DFT results

Compound, Case, Functional, Remark, Result
amorphous In-Ga-O with In:Ga = 1:5, "O atom (bonded to 1 In and 2 Ga; 3.43 Å from the defect) at interstitial H (charge -1; as H on metal; nearest metals Ga at 1.7 Å, Ga at 1.8 Å, Ga at 2.7 Å, Ga at 3.2 Å and Ga at 3.2 Å)", HSE06 on r²SCAN geometries, such values missed their lab check; a learned potential made the glass; usually not the lowest form at this charge, C_Q(¹⁷O) 5.31 MHz
amorphous In-Zn-O with In:Zn = 5:1, "O atom (bonded to 4 In; 3.97 Å from the defect) at interstitial H (charge -1; as a hydroxyl; nearest metals Zn at 2.5 Å, In at 2.7 Å, In at 2.9 Å, In at 2.9 Å and In at 3.1 Å)", LAK on r²SCAN geometries, "such values missed their lab check; a learned potential made the glass; it may ionize in a larger cell; metals trap two of the electrons, and in HSE06 such forms are almost never as stable as charge +1; includes a lasting rearrangement of the glass", C_Q(¹⁷O) 2.78 MHz
amorphous InGaZnO_x (In/Ga/Zn molar ratio 1/4/1), "O atom (bonded to 1 Ga and 2 Zn at 1.83 to 1.97 Å), defect-free, quenched sample 8", r²SCAN with semicore states, "such values missed their lab check; a learned potential made the glass; the sign means little, as η is near 1", C_Q(¹⁷O) 5.09 MHz
amorphous In-Ga-Zn oxide (In:Ga:Zn = 1:3:2), "O atom (neighbours Ga at 1.82 Å (which has 4 O), Zn at 1.91 Å (4 O), Zn at 1.94 Å (4 O); 2.64 Å from the defect) at interstitial H (charge -1; as H on metal; nearest metals Zn at 1.6 Å, Ga at 1.9 Å, Ga at 2.7 Å, Zn at 2.7 Å and Zn at 3.6 Å)", DFT (r2SCAN), such values missed their lab check; a learned potential made the glass; usually not the lowest form at this charge, C_Q(¹⁷O) 5.08 MHz; asymmetry parameter η of the electric field gradient tensor 0.81
amorphous InGaZnO_x (In/Ga/Zn molar ratio 4/1/1), "O atom (bonded to 3 In at 2.08 Å), defect-free, quenched sample 7", r²SCAN with semicore states, such values missed their lab check; a learned potential made the glass, C_Q(¹⁷O) 5.63 MHz
amorphous In-Zn-O with In:Zn = 1:1, "O atom (bonded to 3 In and 1 Zn; 3.72 Å from the defect) at interstitial H (charge -1; as H on metal; nearest metals Zn at 1.7 Å, Zn at 1.7 Å, Zn at 2.1 Å, In at 3.4 Å and Zn at 3.5 Å)", LAK on r²SCAN geometries, "such values missed their lab check; a learned potential made the glass; usually not the lowest form at this charge; includes a lasting rearrangement of the glass; the sign means little, as η is near 1", C_Q(¹⁷O) 2.19 MHz
amorphous Ga-Zn oxide (Ga:Zn = 2:1), "O atom (bonded to 3 Ga at 1.84 to 1.90 Å), defect-free, quenched sample 8", r²SCAN with semicore states, such values missed their lab check; a learned potential made the glass, C_Q(¹⁷O) 4.36 MHz
amorphous InGaZnO_x (In/Ga/Zn molar ratio 5/1/6), "O atom (bonded to 1 In and 3 Zn; 3.26 Å from the defect) at an O vacancy with one H 3.2 Å away (charge -1; as H on metal; the missing O was bonded to 1 In, 1 Ga and 1 Zn; the metals nearest to the vacant site are In at 1.7 Å, In at 2.0 Å, In at 2.3 Å, Zn at 2.3 Å and Zn at 3.7 Å)", LAK on r²SCAN geometries, "such values missed their lab check; a learned potential made the glass; the structure isn't a minimum in HSE06; metals trap two of the electrons, and in HSE06 such forms are almost never as stable as charge +1", C_Q(¹⁷O) 2.15 MHz
amorphous In-Ga-Zn oxide (In:Ga:Zn = 4:2:3), "O atom (bonded to 2 In, 1 Ga and 1 Zn; 3.02 Å from the defect) at an O vacancy holding one H (charge -1; as H on metal; the missing O was bonded to 1 In, 1 Ga and 1 Zn; nearest metals Ga at 1.8 Å, Zn at 2.5 Å, In at 2.6 Å, Zn at 3.0 Å and In at 3.5 Å)", HSE06 on r²SCAN geometries, "such values missed their lab check; a learned potential made the glass; it may ionize in a larger cell; metals trap two of the electrons, and in HSE06 such forms are almost never as stable as charge +1", C_Q(¹⁷O) 2.97 MHz
amorphous InGaZnO4 (cooled at 3 K/ps), "O atom (bonded to 4 In; to 3 In without the defect; 3.93 Å from the defect) at an O vacancy (charge +2; the missing O was bonded to 2 In and 2 Zn; nearest metals Zn at 2.1 Å, In at 2.2 Å, In at 2.3 Å, Zn at 2.5 Å and Ga at 2.7 Å)", HSE06 on r²SCAN geometries, such values missed their lab check; a learned potential made the glass; includes a lasting rearrangement of the glass, C_Q(¹⁷O) 2.97 MHz
amorphous In-Zn-O with In:Zn = 2:1, "O atom (bonded to 3 In; 3.09 Å from the defect) at an O vacancy holding one H (charge +1; as H on metal; the missing O was bonded to 4 In; nearest metals In at 2.1 Å, In at 2.2 Å, In at 2.4 Å, In at 2.8 Å and Zn at 3.7 Å)", HSE06 on r²SCAN geometries, such values missed their lab check; a learned potential made the glass; the structure isn't a minimum in HSE06, C_Q(¹⁷O) 4.76 MHz
amorphous InGaZnO_x (In/Ga/Zn molar ratio 2/1/3), "O atom (bonded to 1 Ga and 2 Zn; 2.94 Å from the defect) at interstitial H (charge -1; as H on metal; nearest metals Ga at 1.6 Å, Zn at 1.9 Å, Zn at 3.1 Å, In at 3.2 Å and In at 3.3 Å)", LAK on r²SCAN geometries, such values missed their lab check; a learned potential made the glass; usually not the lowest form at this charge; includes a lasting rearrangement of the glass, C_Q(¹⁷O) 3.34 MHz